We ran r²SCAN+rVV10 on the etch step (*O)2Si(OH)2 + FNO(g) → (*O)2SiF(OH) + OH(NO)(g) (FNO replacing OH) on hydroxylated (0001) surface of α-quartz SiO2 with 9.7 geminal silanol groups nm⁻² (cell area 1.44 nm²) (remark: this method missed its lab check on barriers; a lower path may exist) and found that its intrinsic barrier from the adsorbed state is 0.55 eV, its E_TS − E_separated reactants is 0.22 eV, its reverse activation energy from the adsorbed products is 0.84 eV and its highest overall barrier between any state and a later state, with the desorption step counted is 0.55 eV.

When a 5-atom Ni cluster on bare cubic TaN(100), distorted (lowest heaped or upright form) is calculated with PBEsol (remark: a soft, vacancy-free slab, unlike the real crystal), the minimum Ni-Ni interatomic distance in the cluster is 2.31 Å, the distance to the nearest surface N atom is 1.84 Å, the total Bader charge of the cluster is -0.45 e, the net Hirshfeld spin moment of the cluster is 0.0 μB and the E_adh (vs. isolated cluster at its as-adsorbed geometry, positive if bound) is 10.11 eV.

We ran LC-ωPBE-D3(BJ)/SMD//B3LYP-D4 on SiGe oxide etching by aqueous HF plus H3O⁺ (cluster Si(OH)3-OGe(OH)3, Si-O bond broken) (microsolvated by 3 additional H2O, c(preassociated etchant) = 1 mol/L, associative path) (remark: this method missed its lab check) and found that its activation free energy at 25 °C (largest rise from the reactants or any earlier minimum) is 60.9 kJ/mol and its lg(k/s⁻¹) per bond from Eyring theory at 25 °C and c(preassociated etchant) = 1 mol/L is 2.1.

When a substitutional sulfur impurity at the oxygen site in B-Nb2O5 [C2/c] (8f site, 2-fold Nb coordination, ⟨d⟩ = 1.94 Å) is calculated with HSE06 (remark: a further charge may be stable), the upper limit of the stable charge-state range is 6 e and the minimum stable charge q_min is 0.00 e.

When S on O's site next to S on O's site in wurtzite ZnO [P63mc] (charge +2, atom: S with 1 S at 2.16 Å and 4 Zn at 2.33 to 2.74 Å, part of the defect) is calculated with r2SCAN, the ground-state q_Bader(S) is -0.55 e.

We ran r²SCAN+rVV10 with HSE06 band edges on a substitutional titanium impurity at the molybdenum site in molybdenite (MoS2) [P63/mmc] (remark: not converged with the cell's size; less sure for a partly filled d or f shell; this method missed its lab check) and found that its charge-state transition level (0/-1) referenced to the VBM is 0.40 eV and its charge-state transition level (0/-1) under the CBM is 1.08 eV.

We ran scalar-relativistic MP2 on an isolated pair of neutral Ti and Zr atoms (lowest electronic state found, relative to the separate atoms) (remark: not checked against measurements) and found that its E_int at R = 0.35 Å is 4172.8 eV, its E_int at R = 0.4 Å is 2871.9 eV, its E_int at R = 0.45 Å is 2051.3 eV, its E_int at R = 0.5 Å is 1509.7 eV, its E_int at R = 0.6 Å is 864.3 eV and its E_int at R = 0.7 Å is 516.5 eV.

We ran transition-state theory on HSE06-D3(BJ)//r²SCAN+rVV10 on tricarbonyl(trimethylenemethane)ruthenium adsorbed on a full inhibitor layer of dichlorodimethylsilane (bound by SiMe2Cl2 + H* → SiC2H6Cl* + HCl; 2.6 per nm²), less one molecule per cell, on amorphous Si3N4 with 4.3 NH2 and 4.3 NH per nm² (1.16 nm² cell, gas at 10 Pa) (remark: not checked against measurements; one patch of a glass that a learned potential made; the slab has a lower form; with estimated vibrations) and found that its log10 of the equilibrium fractional coverage of the molecular (non-dissociated) precursor state at 250 °C, ignoring its reactions is -8.5.

We ran LAK on r²SCAN geometries on an O atom (bonded to 3 In; 3.05 Å from the defect) at an O vacancy holding one H (charge +1; as H on metal; the missing O was bonded to 2 In and 1 Zn; nearest metals In at 2.0 Å, Zn at 2.1 Å, In at 2.1 Å, Ga at 3.5 Å and In at 3.5 Å) in amorphous In-Ga-Zn oxide (In:Ga:Zn = 4:2:3) (remark: such values missed their lab check; a learned potential made the glass) and found that its C_Q(¹⁷O) is 2.89 MHz.

When the isolated neutral Ge–Tc diatomic system (lowest electronic state obtained, classical binary collision, repulsive part of the potential only, germanium on technetium at rest, incident energy in the lab frame) is calculated with scalar-relativistic r²SCAN (remark: not checked against measurements), the nuclear stopping cross-section S_n(E) at E = 174 eV is 370 eV Å², the nuclear stopping cross-section S_n(E) at E = 523 eV is 695 eV Å², the nuclear stopping cross-section S_n(E) at E = 1742 eV is 1250 eV Å² and the nuclear stopping cross-section S_n(E) at E = 5225 eV is 2040 eV Å².

We ran LDA on (La, Al) co-doped Ruddlesden-Popper Sr3Ti2O7 (1 La on Sr sites and 1 Al on Ti sites per 2 formula units) (lowest arrangement found, stress-free, space group Pm, the ideal Ruddlesden-Popper cell's axes a ≤ b) (remark: not checked against measurements; functionals disagree on whether it's polar; its symmetry isn't settled; includes local shifts around the defects) and found that its average Ti polar off-centering along a is 0.000 Å, its avg. Ti polar shift ∥ b is 0.000 Å, its average Ti polar off-centering along c is 0.008 Å and its ionic polarisation (point-charge model, formal valences) is 0.1 μC cm⁻².

We ran rev-vdW-DF2 on cyclo[C(CHCH3)CHCH(O)CHCHCH] adsorbed on Mo(111) and found that its net atoms-in-molecules (AIM) charge of the adsorbate is -1.62 e, its work-function difference between the surface with and without the adsorbate, one adsorbate per 1.2 nm² is -0.44 eV and its upper end of the adsorbate's harmonic vibrational spectrum is 3113 cm^-1.

We ran ωB97X-D3(BJ) on gaseous AlMe2(O2CH)⁺ (doublet, cation of: (formato)dimethylaluminium) and found that its zero-point energy is 2.570 eV.

We ran CCSD(T)//ωB97X-D3(BJ) on the gas-phase dissociative electron attachment e⁻ + GeH2(iBu) → GeH2 + iBu⁻ (remark: not checked against measurements) and found that its 0 K thermochemical threshold energy is 1.98 eV.

We ran PBEsol on polar o-HfO2 with 12.5% of the cations replaced by Ce (σ = 0, Hf28Ce4O64 SQS (one configuration), homogeneous P reversal through Pbcm, O anions traversing the metal planes) (remark: the same calculation in r2SCAN+rVV10 missed its lab check; real films switch at far lower fields) and found that its intrinsic E_c from the steepest slope of the path (forward) is 16.6 MV/cm and its intrinsic switching field from the maximum slope of the energy path, backward is 16.6 MV/cm.

We ran r²SCAN+rVV10 on H2O adsorbed on a full inhibitor layer of benzotriazole (bound by benzotriazole → C6H4N3* + ½ H2; 4.7 per nm²) on bare copper(111) (supercell area of 1.48 nm²) (remark: includes a rearrangement of the surface) and found that its d_min(O_molecule–Cu_surface) is 2.15 Å, its d_min(H_molecule–N_surface) is 1.54 Å, its maximum relative elongation of the molecule's O–H bonds on adsorption is 7 % and its net charge of the adsorbed molecule by Bader charge analysis is 0.00 e.

When a substrate-free layer, 0.78 nm thick, parallel to the (111) plane of AlRu [Pm-3m] (9 atomic layers thick, Al-terminated top and bottom, top side covered with 6.5 ordered Cl adatoms per nm², current in the [1-21] direction at 300 K) is calculated with RPBE on rescaled r²SCAN geometries (remark: not checked against measurements), the ballistic Landauer conductance per unit width at μ − E_F = -0.2 eV is 5.99 G₀/nm, the ballistic Landauer conductance per unit width at μ − E_F = -0.1 eV is 5.19 G₀/nm, the ballistic Landauer conductance per unit width at μ − E_F = +0.1 eV is 5.84 G₀/nm and the ballistic Landauer conductance per unit width at μ − E_F = +0.2 eV is 6.09 G₀/nm.

We ran a collision-limit estimate on ωB97M-V//PBE0-D3(BJ) on the gas-phase reaction Fe(CO)4(thf) → Fe(CO)3(thf) + CO (thf: tetrahydrofuran) (remark: not checked against measurements; unsure, as CCSD(T) disagrees; a ground state's spin is unsure) and found that its upper limit of log10 k∞ (k∞ in s⁻¹) at 200 °C is 9.6, its upper limit of log10 k∞ (k∞ in s⁻¹) at 300 °C is 11.3 and its upper limit of log10 k∞ (k∞ in s⁻¹) at 400 °C is 12.5.

When a Zn atom (neighbours O at 1.91, 1.93, 2.02 and 2.04 Å; nearest metal Ga at 3.05 Å; 4.2 Å from the defect) at an O vacancy holding one H (charge 0; as H on metal; the missing O was bonded to 3 Ga; nearest metals Ga at 1.5 Å, Ga at 2.0 Å, Ga at 2.7 Å, Zn at 2.8 Å and Zn at 3.4 Å) in non-crystalline Ga-Zn oxide of metal composition Ga:Zn = 2:1 is calculated with r2SCAN (remark: a learned potential made the glass; this form is never the stable one in HSE06), the s-orbital spin population in the atom's PAW sphere is 0.004 electrons, the p component of the local spin magnetization in the PAW sphere is 0.002 electrons and the on-site d spin population (PAW sphere) is 0.002 electrons.

We ran r²SCAN-D4//ωB97X-D3(BJ) on gaseous MnBr (name: manganese monobromide) (remark: not checked against measurements) and found that its vertical ionization potential is 7.97 eV, its adiabatic ionization energy (AIE) is 7.81 eV, its vertical electron affinity is 1.13 eV, its electron affinity (adiabatic) is 1.17 eV and its anion VDE is 1.31 eV.

We ran PBE0-D3(BJ)//ωB97X-D3(BJ) on the gas-phase dissociative ionization e⁻ + Si(vinyl)Cl3 → Si(vinyl)Cl2 + Cl⁺ + 2 e⁻ (remark: not checked against measurements) and found that its 0 K thermochemical threshold energy is 17.60 eV.

We ran transition-state theory on r²SCAN+rVV10 on the reaction pyridine → C5H4N* + H* (by C-H scission) on Ru(0001) surface covered by disordered RuO2 with 3.8 OH/nm² (Ru native-oxide model) (10 Pa gas pressure, 1.57 nm² cell) (remark: this method missed its lab check on sticking probabilities; includes a rearrangement of the surface; one patch of a glass that a learned potential made; the product can fall back, so it assumes a further step that takes 1 s; with estimated vibrations) and found that its log10 of the net rate per site in s⁻¹ at 150 °C, ignoring competing reactions is -14.8, its log10 of the net rate per site in s⁻¹ at 250 °C, ignoring competing reactions is -12.2, its log10 of the net rate per site in s⁻¹ at 350 °C, ignoring competing reactions is -10.7 and its log10 of the net rate per site in s⁻¹ at 450 °C, ignoring competing reactions is -10.9.

We ran transition-state theory on r²SCAN+rVV10 on bis(ethylcyclopentadienyl)ruthenium adsorbed on a full inhibitor layer of butanal (bound by butanal → C4H7O* + ½ H2; 5.6 per nm²), less one molecule per cell, on clean TiN(100) (10 Pa gas pressure, 1.78 nm² cell) (remark: not checked against measurements; with estimated vibrations) and found that its log10 of the equilibrium fractional coverage of the molecular (non-dissociated) precursor state at 250 °C, ignoring its reactions is -8.6.

We ran r2SCAN on an O atom (bonded to 1 In, 1 Ga and 1 Zn; 3.96 Å from the defect) at interstitial H (charge -1; as H on metal; nearest metals Zn at 1.7 Å, Zn at 1.8 Å, Ga at 3.0 Å, Ga at 3.0 Å and Zn at 3.2 Å) in amorphous InGaZnO4 (remark: not checked against measurements; a learned potential made the glass; usually not the lowest form at this charge; without the cell's charged background, about 0.2 eV higher per unit of positive charge; with the core hole its sign may differ) and found that its initial-state contribution to the O 1s binding energy shift from the average over O atoms in the defect-free film is -0.38 eV and its initial-state ΔBE(O 1s) vs. the same atom without the defect is 0.00 eV.

We ran r²SCAN+rVV10 on rev-vdW-DF2 geometries on an ordered monolayer of the carboxylic acid C3H6O2 (R-COOH → RCOO* + H*, R = ethyl, H* on a surface anion) on bare m-HfO2(-111) surface (remark: not checked against measurements; a small difference, which magnifies errors) and found that its differential reaction energy per molecule from 2.29 to 4.58 molecules/nm² (negative = favorable) is -1.8 eV.

We ran RPBE on atomic Zr adsorbed on the Si/Zr-terminated (001) facet of ZrSi (structure type CrB) (unreconstructed) (remark: the same calculation in r2SCAN missed its lab check on pure metals' adatoms; its lowest form is Zr on Si's site plus Si adatom; this ideal face wouldn't be stable in equilibrium) and found that its energy barrier to migration parallel to [100] is 2.32 eV, its Q_∥ (E_f + E_m) for diffusion parallel to [100], stoichiometric crystal at 300 °C is 3.86 eV, its energy barrier for migration parallel to [100] from the lowest metastable minimum on the path is 1.76 eV, its hopping barrier across [100] is 2.32 eV, its activation energy for diffusion perpendicular to [100] (formation + migration), stoichiometric crystal at 300 °C is 3.86 eV and its migration energy barrier E_m across [100] with respect to the path's lowest metastable configuration is 1.76 eV.

We ran ωB97M-V//ωB97X-D3(BJ) on gaseous TaF3(NH2)⁺ (cation of: amidotrifluorotantalum) and found that its spin multiplicity of the ground state is 1.

When the reaction MoO2Cl2 → MoO2Cl* + Cl* at a full inhibitor layer of (dimethylamino)trimethylsilane (bound by SiMe3(NMe2) → SiC5H14N* + ½ H2; 1.8 per nm²), less one molecule per cell, on bare platinum(111) (supercell area of 1.67 nm²) is calculated with r²SCAN+rVV10 (remark: not checked against measurements; an unconfirmed saddle), the energy of the transition state with respect to the separated reactants is -2.02 eV and the shift of the transition-state energy by the inhibitor, inhibited less uninhibited surface, each at its best site is -0.42 eV.

When an isolated pair of neutral Cr and Re atoms (lowest electronic state found, relative to the separate atoms) is calculated with scalar-relativistic ωB97M-V (remark: not checked against measurements), the E_int at R = 0.7 Å is 675.2 eV, the E_int at R = 0.8 Å is 376.7 eV and the E_int at R = 0.9 Å is 215.1 eV.

We ran CCSD(T)//ωB97X-D3(BJ) on gaseous RhFCl2 (name: dichlorofluororhodium) (remark: not checked against measurements) and found that its vertical ionization potential is 10.50 eV and its vertical electron affinity is 3.57 eV.

When S on Se's site in As2Se3 [C2/m] (on the 4i site with 3 As neighbours at a mean 2.64 Å) is calculated with HSE06 (remark: this charge state isn't settled), the S–As nearest-neighbour bond length for charge 0 is 2.22 Å, the off-centre displacement of the S atom at charge 0 is 0.17 Å, the S–As nearest-neighbour bond length for charge -2 is 2.30 Å and the off-centre displacement of the S atom at charge -2 is 0.32 Å.

We ran r2SCAN on a substitutional rhenium impurity at the zirconium site in tetragonal ZrO2 (remark: the spin is unsure) and found that its unpaired electron count at charge +3 is 0.0, its unpaired electron count at charge +2 is 1, its unpaired electron count at charge +1 is 2, its unpaired electron count at charge 0 is 1, its unpaired electron count at charge -1 is 0.0 and its m_loc(Re), q = +2, PAW-sphere projection is 0.79 μB.